{"compound": "sodium nickel manganese oxide Na4Ni3MnO8", "space_group": "#166", "method": "r²SCAN", "remark": "the magnetic order is undecided", "largest atom-resolved magnetic moment [μB]": 2.53, "volume magnetization μ0M [T]": 0.07, "absolute spin polarisation at the Fermi level [%]": 79, "energy advantage of parallel spin alignment over the best alternative arrangement [meV per magnetic atom]": -3}